Simulation summary

## InGaZnO4 in a low-density amorphous state at 4.75 g/cm³, O atom (bonded to 2 In and 2 Zn; 2.64 Å from the defect) at an O vacancy holding two H (charge 0; as two H on metals; the missing O was bonded to 1 In and 3 Zn; nearest metals Zn at 1.9 Å, In at 2.0 Å, Zn at 2.1 Å, Zn at 2.9 Å and Zn at 3.1 Å)
r²SCAN results
remark: not checked against measurements; a learned potential made the glass; with the core hole its sign may differ
O 1s XPS binding energy shift (initial-state approximation) referenced to the mean of all O sites in the defect-free film: 0.15 eV
O 1s BE shift (initial state only, same atom, defective minus pristine): 0.18 eV

## amorphous mixed oxide of indium, gallium and zinc in the atomic proportions 1:3:6, O atom (bonded to 1 In and 3 Zn; 3.49 Å from the defect) at an O vacancy (charge 0; the missing O was bonded to 2 Ga and 2 Zn; nearest metals Ga at 1.4 Å, Ga at 1.6 Å, Zn at 2.1 Å, Zn at 2.5 Å and Zn at 3.3 Å)
r²SCAN results
remark: not checked against measurements; a learned potential made the glass; with the core hole its sign may differ
O 1s XPS binding energy shift (initial-state approximation) referenced to the mean of all O sites in the defect-free film: -0.31 eV
O 1s BE shift (initial state only, same atom, defective minus pristine): -0.09 eV

## amorphous mixed oxide of indium, gallium and zinc in the atomic proportions 1:1:4, O atom (neighbours Ga at 1.86 Å (which has 4 O), Zn at 1.90 Å (4 O), Zn at 1.96 Å (4 O), Zn at 2.09 Å (5 O)), pristine structure from quench run 1
r²SCAN results
remark: not checked against measurements; a learned potential made the glass
O 1s XPS binding energy shift (initial-state approximation) referenced to the mean of all O sites in the defect-free film: -0.08 eV

## amorphous ternary oxide containing indium and zinc in a mole ratio of 1 to 3, O atom (neighbours In at 2.04 Å (which has 4 O), Zn at 2.13 Å (5 O), Zn at 2.14 Å (5 O), Zn at 2.15 Å (4 O); 2.78 Å from the defect) at an O vacancy holding one H (charge +1; as H on metal; the missing O was bonded to 1 In and 3 Zn; nearest metals In at 1.9 Å, Zn at 2.0 Å, Zn at 2.0 Å, Zn at 2.3 Å and Zn at 3.4 Å)
r²SCAN results
remark: not checked against measurements; a learned potential made the glass; includes a lasting rearrangement of the glass; without the cell's charged background, about 0.2 eV higher per unit of positive charge; with the core hole its sign may differ
O 1s XPS binding energy shift (initial-state approximation) referenced to the mean of all O sites in the defect-free film: 0.33 eV
O 1s BE shift (initial state only, same atom, defective minus pristine): 0.37 eV

## amorphous mixed oxide of indium, gallium and zinc in the atomic proportions 5:1:6, O atom (bonded to 1 Ga and 2 Zn; 3.47 Å from the defect) at an O vacancy (charge 0; the missing O was bonded to 1 In and 3 Zn; nearest metals In at 1.5 Å, Zn at 1.8 Å, Zn at 1.9 Å, Zn at 2.6 Å and Zn at 3.0 Å)
r²SCAN results
remark: not checked against measurements; a learned potential made the glass; with the core hole its sign may differ
O 1s XPS binding energy shift (initial-state approximation) referenced to the mean of all O sites in the defect-free film: -0.21 eV
O 1s BE shift (initial state only, same atom, defective minus pristine): 0.00 eV

## amorphous mixed oxide of indium, gallium and zinc in the atomic proportions 4:1:1, O atom (neighbours Zn at 1.94 Å (which has 4 O), In at 2.09 Å (6 O), In at 2.11 Å (5 O); 2.63 Å from the defect) at interstitial H (charge -1; as H on metal; nearest metals In at 1.8 Å, In at 2.1 Å, Zn at 2.2 Å, Zn at 2.8 Å and Ga at 3.0 Å)
r²SCAN results
remark: not checked against measurements; a learned potential made the glass; the structure isn't a minimum in HSE06; usually not the lowest form at this charge; without the cell's charged background, about 0.2 eV higher per unit of positive charge; with the core hole its sign may differ
O 1s XPS binding energy shift (initial-state approximation) referenced to the mean of all O sites in the defect-free film: -0.69 eV
O 1s BE shift (initial state only, same atom, defective minus pristine): -0.37 eV

## amorphous In-Ga oxide (In:Ga = 3:1), O atom (bonded to 4 In; to 5 In without the defect; 2.78 Å from the defect) at an O vacancy (charge +2; the missing O was bonded to 3 In; nearest metals In at 2.3 Å, In at 2.4 Å, In at 2.5 Å, In at 2.8 Å and Ga at 3.7 Å)
r²SCAN results
remark: not checked against measurements; a learned potential made the glass; without the cell's charged background, about 0.2 eV higher per unit of positive charge; with the core hole its sign may differ
O 1s XPS binding energy shift (initial-state approximation) referenced to the mean of all O sites in the defect-free film: 0.36 eV
O 1s BE shift (initial state only, same atom, defective minus pristine): 0.64 eV

## amorphous mixed oxide of indium, gallium and zinc in the atomic proportions 3:1:1, O atom (bonded to 2 In and 1 Ga; 3.03 Å from the defect) at interstitial H (charge -1; as a hydroxyl; nearest metals In at 2.6 Å, In at 2.6 Å, In at 3.2 Å, Ga at 3.3 Å and Zn at 3.7 Å)
r²SCAN results
remark: not checked against measurements; a learned potential made the glass; metals trap two of the electrons, and in HSE06 such forms are almost never as stable as charge +1; without the cell's charged background, about 0.2 eV higher per unit of positive charge; with the core hole its sign may differ
O 1s XPS binding energy shift (initial-state approximation) referenced to the mean of all O sites in the defect-free film: -0.29 eV
O 1s BE shift (initial state only, same atom, defective minus pristine): -0.43 eV

## amorphous Ga2O3, O atom (bonded to 3 Ga; 3.35 Å from the defect) at interstitial H (charge +1; as a hydroxyl; nearest metals Ga at 2.3 Å, Ga at 2.4 Å, Ga at 2.5 Å, Ga at 2.7 Å and Ga at 3.1 Å)
r²SCAN results
remark: not checked against measurements; a learned potential made the glass; without the cell's charged background, about 0.2 eV higher per unit of positive charge; with the core hole its sign may differ
O 1s XPS binding energy shift (initial-state approximation) referenced to the mean of all O sites in the defect-free film: 0.13 eV
O 1s BE shift (initial state only, same atom, defective minus pristine): 0.00 eV

## amorphous In-Ga-Zn oxide (In:Ga:Zn = 4:2:3), O atom (bonded to 2 In and 1 Ga; 2.74 Å from the defect) at an O vacancy holding one H (charge -1; as H on metal; the missing O was bonded to 1 In, 1 Ga and 2 Zn; nearest metals In at 1.4 Å, In at 2.1 Å, In at 2.1 Å, Zn at 3.0 Å and Ga at 3.4 Å)
r²SCAN results
remark: not checked against measurements; a learned potential made the glass; metals trap two of the electrons, and in HSE06 such forms are almost never as stable as charge +1; without the cell's charged background, about 0.2 eV higher per unit of positive charge; with the core hole its sign may differ
O 1s XPS binding energy shift (initial-state approximation) referenced to the mean of all O sites in the defect-free film: -0.18 eV
O 1s BE shift (initial state only, same atom, defective minus pristine): -0.17 eV

## amorphous mixed oxide of indium, gallium and zinc in the atomic proportions 2:1:1, O vacancy (charge +2)
r²SCAN results
remark: not checked against measurements; a learned potential made the glass; without the cell's charged background, about 0.2 eV higher per unit of positive charge; with the core hole its sign may differ; some sites aren't minima in HSE06; some sites include a lasting rearrangement of the glass
initial-state O 1s binding energy shift (averaged over O atoms within 4 Å of the defect, relative to the same atoms in the defect-free structure, mean of 26 sites): 0.17 eV
ΔBE(O 1s) (initial state, with defect minus without for the same atoms, mean over O at r ≤ 4 Å from the defect, min over 26 sites): -0.26 eV
initial-state O 1s core-level shift (CLS) in binding energy, averaged over O within a 4 Å radius of the defect versus the same atoms in the pristine host, highest among 26 defect sites: 0.47 eV

## amorphous ternary oxide containing indium and gallium in a mole ratio of 1 to 1, O atom (bonded to 1 In and 2 Ga; 2.82 Å from the defect) at an O vacancy (charge +2; the missing O was bonded to 2 In and 1 Ga; nearest metals Ga at 2.5 Å, In at 2.5 Å, In at 2.6 Å, Ga at 2.7 Å and In at 3.4 Å)
r²SCAN results
remark: not checked against measurements; a learned potential made the glass; without the cell's charged background, about 0.2 eV higher per unit of positive charge; with the core hole its sign may differ
O 1s XPS binding energy shift (initial-state approximation) referenced to the mean of all O sites in the defect-free film: 0.38 eV
O 1s BE shift (initial state only, same atom, defective minus pristine): 0.00 eV